Computed values

Within rVV10, Ge₈H₁₉AlCl₂N₂ in P2₁, no. 4 (remark: without LO-TO splitting) is found to have a maximum zone-center phonon frequency (no LO-TO splitting) of 2118 cm⁻¹.
Within PBEsol, InAlPAs in Pmm2 (-1.5% uniaxial strain along [001]) (remark: without LO-TO splitting) is found to have a maximum zone-center phonon frequency (no LO-TO splitting) of 402 cm⁻¹.
Co₃Pt₂Cu₂ in C2/m, no. 12 was studied in MACE-MPA-0 (machine-learned potential) (remark: without LO-TO splitting), where its maximum zone-center phonon frequency (no LO-TO splitting) equals 220 cm⁻¹.
Within PBEsol, Sr₂CuSb in Fm3̄m, no. 225 (remark: without LO-TO splitting) is found to have a maximum zone-center phonon frequency (no LO-TO splitting) of 122 cm⁻¹.
InGaCdO4 in R3m (on the lattice of InGaZnO4) was studied in PBEsol (remark: without LO-TO splitting), where its maximum zone-center phonon frequency (no LO-TO splitting) equals 708 cm⁻¹.
Sc₂Pd₆B in Fm3̄m, no. 225 was studied in SevenNet-0 (machine-learned potential) (remark: without LO-TO splitting), where its maximum zone-center phonon frequency (no LO-TO splitting) equals 379 cm⁻¹.
Ga₆P₄SbAs in C222, no. 21 was studied in GFN1-xTB (tight binding) (remark: without LO-TO splitting), where its maximum zone-center phonon frequency (no LO-TO splitting) equals 326 cm⁻¹.
CsGeI₂Br in Pmmm, no. 47 was studied in optB88-vdW (remark: without LO-TO splitting), where its maximum zone-center phonon frequency (no LO-TO splitting) equals 133 cm⁻¹.
LaY₂RhPd₂Al₃ in Amm2, no. 38 was studied in MACE-MPA-0 (machine-learned potential) (remark: without LO-TO splitting), where its maximum zone-center phonon frequency (no LO-TO splitting) equals 281 cm⁻¹.
Ni₁₂AlSi₃ in P4/mmm, no. 123 was studied in MACE-MPA-0 (machine-learned potential) (remark: without LO-TO splitting), where its maximum zone-center phonon frequency (no LO-TO splitting) equals 310 cm⁻¹.
Within PET-MAD-S 1.6+D3(BJ) (machine-learned potential), BaSrTl2I6 in R3 (remark: without LO-TO splitting) is found to have a maximum zone-center phonon frequency (no LO-TO splitting) of 122 cm⁻¹.
HfCr4Zn3 in P4/mmm was studied in r2SCAN (remark: not the ground state; without LO-TO splitting), where its maximum zone-center phonon frequency (no LO-TO splitting) equals 218 cm⁻¹.
HfWN in P4/nmm, no. 129 was studied in PBEsol (remark: without LO-TO splitting), where its maximum zone-center phonon frequency (no LO-TO splitting) equals 601 cm⁻¹.
Within PET-OMat-S (machine-learned potential), NiZnAs in F4̄3m, no. 216 (remark: without LO-TO splitting) is found to have a maximum zone-center phonon frequency (no LO-TO splitting) of 209 cm⁻¹.
Within SevenNet-0 (machine-learned potential), Ti₃Ge₂SiN₈ in R3m, no. 160 (remark: without LO-TO splitting) is found to have a maximum zone-center phonon frequency (no LO-TO splitting) of 782 cm⁻¹.
In3S4 in C2/m was studied in LDA (remark: without LO-TO splitting), where its maximum zone-center phonon frequency (no LO-TO splitting) equals 290 cm⁻¹.